Simulation summary

According to r²SCAN+rVV10, the reaction Ru(EtCp)2 → Ru(EtCp)* + EtCp* (Ru(EtCp)2 = bis(ethylcyclopentadienyl)ruthenium) on clean (101̄0) surface of ruthenium (cell footprint 0.92 nm²) (remark: this method missed its lab check on barriers; a higher saddle may lie on the way; crowded by its periodic images; r2SCAN+rVV10's magnetism here may be an artefact; the saddle may be that of another motion) has an ETS relative to the separated reactants of -3.08 eV.
According to transition-state theory on optB88-vdW//r²SCAN+rVV10, (cyclopentadienyl)tris(dimethylamido)hafnium adsorbed on a full inhibitor layer of (dimethylamino)dimethyl(octyl)silane (bound by SiMe2(nOct)(NMe2) → SiC11H26N* + CH3*; 1.3 per nm²) on clean (110) surface of tungsten (cell footprint 1.48 nm²) (remark: not checked against measurements; with estimated vibrations) has an Arrhenius desorption activation energy of the intact molecule at 250 °C of 1.10 eV, a log10(k_des/s⁻¹) for molecular desorption at 150 °C of 6.0, a log10(k_des/s⁻¹) for molecular desorption at 250 °C of 8.5 and a log10(k_des/s⁻¹) for molecular desorption at 350 °C of 10.2.